Computed values

When O-deficient site (V_O) with added N close to the a-SiO₂/a-InGaZnO₄ interface (distance from interface 2 into the amorphous InGaZnO₄: 2.2 Å) is calculated with DFT (r2SCAN) (remark: one site in one model; the defect moves or rebonds away from this site; an unsure charge correction; a lower structure may be missing; includes a wider rearrangement of the stack; not checked against measurements), the binding energy of N relative to a free N atom (positive if bound), charge state +2 before and after binding is 2.37 eV.